HSE03+SOC run on SrLaRu2Si2 (space group P4mm, #99), V_Si^{0} (site 2 of 2), 24-site supercell finished: average DOS within approximately ±0.4 eV of the Fermi level = 0.465 states/eV per atom
r2SCAN run on FeCo2Ga (space group Fm-3m, #225), Zn_Co, with 12.5% zinc finished: average DOS within approximately ±0.4 eV of the Fermi level = 0.328 states/eV per atom, spin polarization P close to the Fermi level = -9.21 %, total magnetization of the cell = 20.85 μB, maximum local spin moment = 2.940 μB
PBEsol run on Mg4Sc5Al (space group P4/mmm, #123) finished: average DOS within approximately ±0.4 eV of the Fermi level = 0.972 states/eV per atom
GAM run on Mg3Y3Rh2Zn (space group P31m), neutral Mg vacancy, 27-atom cell finished: average DOS within approximately ±0.4 eV of the Fermi level = 0.697 states/eV per atom
AM05 run on CaRuCoSi2 (space group I-4m2) finished: average DOS within approximately ±0.4 eV of the Fermi level = 0.507 states/eV per atom
HSE06 run on WSn3S4Se4 (space group R3m, #160) finished: average DOS within approximately ±0.4 eV of the Fermi level = 0.335 states/eV per atom
r²SCAN+SOC run on Cu3AsS4 (space group P-43m, #215), Cd_As, 1 of 4 replaced finished: average DOS within approximately ±0.4 eV of the Fermi level = 0.443 states/eV per atom
BEEF-vdW run on Sr2PdIn2Sn4 (space group I4/mmm), Ba substituting for Sr, 1 in 8 finished: average DOS within approximately ±0.4 eV of the Fermi level = 0.489 states/eV per atom
rev-vdW-DF2 run on Ta2WMo5N8 (space group P3m1) finished: average DOS within approximately ±0.4 eV of the Fermi level = 0.364 states/eV per atom
r²SCAN-L run on TaSn4S7Se3 (space group P3m1, #156) finished: average DOS within approximately ±0.4 eV of the Fermi level = 0.183 states/eV per atom
mBEEF run on MnHgSe2 (space group P6_3/mmc, #194), V_Mn^{0}, 32-site supercell finished: average DOS within approximately ±0.4 eV of the Fermi level = 0.273 states/eV per atom, spin polarization P close to the Fermi level = 15.08 %, total magnetization of the cell = 18.01 μB, maximum local spin moment = 3.454 μB
SOGGA run on SrPt2CuSi2 (space group P-3m1, #164), Ge_Si, 1 of 8 replaced finished: average DOS within approximately ±0.4 eV of the Fermi level = 0.353 states/eV per atom
PBEsol run on Zr4MoIn3 (space group P4/mmm, #123), Mo_Zr^{0} (12-fold site), 32-site supercell finished: average DOS within approximately ±0.4 eV of the Fermi level = 0.681 states/eV per atom
HSE06 run on CaV4O8 (space group P1, #1), Vac_O^{0} (site 7 of 8), 26-site supercell finished: average DOS within approximately ±0.4 eV of the Fermi level = 0.004 states/eV per atom, total magnetization of the cell = 14 μB, maximum local spin moment = 1.601 μB
r2SCAN run on Nb3S4 (space group P6_3/m, #176), vanadium-for-Nb substitution, 1 of 12 replaced finished: average DOS within approximately ±0.4 eV of the Fermi level = 0.425 states/eV per atom
PBEsol run on Ti5Sn4 (space group P6_3/mcm, #193), V_Sn^{0} (9-fold site), 36-site supercell finished: average DOS within approximately ±0.4 eV of the Fermi level = 0.927 states/eV per atom
vdW-DF3-opt1 run on Hf3Rh2NiGa3 (space group P31m, #157) finished: average DOS within approximately ±0.4 eV of the Fermi level = 0.504 states/eV per atom
r²SCAN+rVV10 run on PdRh2S4 (space group I41/amd), neutral Rh vacancy, 28-atom cell finished: average DOS within approximately ±0.4 eV of the Fermi level = 0.577 states/eV per atom
optPBE-vdW run on MAX-phase Ti2GaC, Ir_Ga, 1 of 8 replaced finished: average DOS within approximately ±0.4 eV of the Fermi level = 0.514 states/eV per atom
PBEsol run on Au3CuIn2 (space group P4mm, #99) finished: average DOS within approximately ±0.4 eV of the Fermi level = 0.331 states/eV per atom
BEEF-vdW run on CoPt2Ni (space group Cm, #8) finished: average DOS within approximately ±0.4 eV of the Fermi level = 1.264 states/eV per atom, spin polarization P close to the Fermi level = -54.29 %, maximum local spin moment = 1.936 μB
r²SCAN+SOC run on L12 TiRh3, Sc_Ti, 1 of 8 replaced finished: average DOS within approximately ±0.4 eV of the Fermi level = 0.857 states/eV per atom
PBEsol run on MnFe8Pt2Pd (space group Pm), neutral Fe-on-Pt antisite (next to 11 Fe and 1 Mn), 24-atom cell (remark: not the ground state) finished: average DOS within approximately ±0.4 eV of the Fermi level = 1.178 states/eV per atom, spin polarization P close to the Fermi level = -21.58 %, total magnetization of the cell = 52.14 μB, maximum local spin moment = 3.124 μB
PBEsol run on Sr5Mg (space group R32), Zr substituting for Sr (next to 3 Mg and 9 Sr), 1 in 20 finished: average DOS within approximately ±0.4 eV of the Fermi level = 1.334 states/eV per atom
HSE06 run on Sr2RuGa (space group R3m), Al substituting for Ga, 14.3% Al finished: average DOS within approximately ±0.4 eV of the Fermi level = 0.569 states/eV per atom
optPBE-vdW run on La3Co2Sn7 (space group P2/m, #10) finished: average DOS within approximately ±0.4 eV of the Fermi level = 0.692 states/eV per atom
rev-vdW-DF2 run on KRuOCl4 (space group C2/m, #12) (remark: doubtful: it relaxed to a cell whose proportions differ from the given one's by over 8%) finished: average DOS within approximately ±0.4 eV of the Fermi level = 0.647 states/eV per atom, spin polarization P close to the Fermi level = -17.20 %, maximum local spin moment = 0.485 μB
vdW-DF2 run on ZrRh6Ge4 (space group P-6m2, #187), Rh_Ge^{0} (9-fold site), 33-site supercell finished: average DOS within approximately ±0.4 eV of the Fermi level = 0.668 states/eV per atom
r²SCAN+SOC run on Mg2Rh6C (space group Fm-3m, #225) finished: average DOS within approximately ±0.4 eV of the Fermi level = 0.722 states/eV per atom
SOGGA run on BaCo2Si2 (space group I4/mmm), Ga substituting for Si, 1 in 10 finished: average DOS within approximately ±0.4 eV of the Fermi level = 0.466 states/eV per atom
PBEsol run on MoN (space group P31c, #159) finished: average DOS within approximately ±0.4 eV of the Fermi level = 0.408 states/eV per atom
PBEsol run on FeCo11 (space group C2, #5) finished: average DOS within approximately ±0.4 eV of the Fermi level = 1.090 states/eV per atom, spin polarization P close to the Fermi level = -37.52 %, maximum local spin moment = 2.467 μB